Simulation summary

## Sc4GeS2 (space group Cmcm)
phonons alone in PBEsol, at 300 K results
electron mean free path λ (300 K): 2.5 nm

## Nb₃ZrC₄ (space group R3̄m)
phonons alone in PBEsol, at 300 K results
electron mean free path λ (300 K): 4.2 nm

## Ti₂Ge₃Si (space group Pmma)
phonons alone in PBEsol, at 300 K results
electron mean free path λ (300 K): 12.2 nm

## Sc₄N₃ (space group R3̄m)
phonons alone in r²SCAN, at 300 K results
electron mean free path λ (300 K): 12.0 nm
phonon-limited electrical resistivity at 300 K: 23.16 uOhm cm